crystal & system & method & remark & isotropic ⁶⁹Ga hyperfine coupling a [MHz] & axial ⁶⁹Ga hyperfine coupling b (A∥ = a + 2b) [MHz] \\
\hline
GaN & manganese–zinc defect pair (Mn$_{\mathrm{Ga}}$–Zn$_{\mathrm{Ga}}$), charge -1, spin 2, about Cs symmetry, nucleus: Ga with 4 N at 1.91 to 1.96 Å, 3.17 Å from the atom with the most spin, mean of 2 alike & PBEsol on HSE06 geometries & the isotropic part lacks core polarization & 31.9 & 1.87 \\